{"compound": "At1 Br2 I1", "space_group": "Cmc21", "system": "2 GPa", "method": "rVV10", "lattice parameter a [Å]": 6.960, "lattice constant b [Å]": 9.101, "c [Å]": 8.864, "crystal density [g/cm3]": 5.876, "average nearest-neighbor distance [Å]": 2.862, "minimum first-shell distance around At [Å]": 2.759}
{"compound": "Ag2 Ga1 In1 S4", "space_group": "I-42m", "method": "HSE06", "V/N [Å³ per atom]": 23.1}
{"compound": "Ba1 I6 Sr1 Tl2", "space_group": "R3", "system": "uniaxially strained by +4.5% along [0001], zero transverse strain", "method": "HSE06", "lowest photon energy hν with α ≥ 10 μm⁻¹ [eV]": 4.562, "reflectance at 589 nm [%]": 10.72, "n(589 nm)": 1.973, "extinction coefficient k at 589 nm": 0.000, "n(193 nm)": 1.611, "extinction coefficient k at 193 nm": 1.480}
{"compound": "Mo6 Ta2 W1", "space_group": "C2/m", "system": "uniaxially strained by +2% along [001]", "method": "HISS", "density of states N(E) averaged over approximately E_F ± 0.2 eV [states/eV per atom]": 0.358, "elastic strain energy [meV/atom]": 5.784, "σ (uniaxial, tension positive) [GPa]": 6.010}